Calculated properties

| Compound | Symmetry | System | Method | Remark | Surface energy γ [J m⁻²] |
|---|---|---|---|---|---|
| VO2 | P21/c | (22-1) surface | r2SCAN | - | 0.70 |
| ordered ZnIn$_{0.75}$Al$_{0.25}$PTe(11$\bar{2}$0) surface | #160 | - | r2SCAN | - | 0.63 |
| Cd$_3$In$_4$Al(100) surface | #139 | - | r2SCAN+rVV10 | - | 0.63 |
| K$_2$PrSbS$_4$(201) surface | #8 | - | r2SCAN+rVV10 | perhaps lowered by a distortion | 0.41 |
| TlSb3S5 | P21/c | (11-1) surface | r2SCAN+rVV10 | - | 0.26 |
| Y$_2$VO$_5$(103) surface | #62 | - | r2SCAN | - | 1.16 |
| α-GeS(100) surface | - | - | r2SCAN+rVV10 | - | 0.25 |
| YZnGa$_2$(001) surface | #63 | - | r2SCAN | - | 1.24 |